First-principles data

[r2SCAN] CoTi6Se2 (space group No. 189): wavelength of the reflectance dip = 470 nm, R at the reflectance dip = 48 %
[r2SCAN] Ga2Mg2Ca2Sr (space group No. 166): wavelength of the reflectance dip = 420 nm, R at the reflectance dip = 48 %
[r2SCAN] AuIr2Mg8 (space group No. 12): wavelength of the reflectance dip = 520 nm, R at the reflectance dip = 56 %
[r2SCAN] Au6Sr5Ba (space group No. 65): wavelength of the reflectance dip = 470 nm, R at the reflectance dip = 15 %
[r2SCAN] PtRhMg4La2 (space group No. 38): wavelength of the reflectance dip = 660 nm, R at the reflectance dip = 54 %
[r2SCAN+rVV10] Pd2Ba3P3 (space group No. 63): wavelength of the reflectance dip = 500 nm, R at the reflectance dip = 30 %
[r2SCAN] GaPtSc (space group No. 62): wavelength of the reflectance dip = 400 nm, R at the reflectance dip = 43 %
[r2SCAN] CuPtSrGe2 (space group No. 119): wavelength of the reflectance dip = 540 nm, R at the reflectance dip = 30 %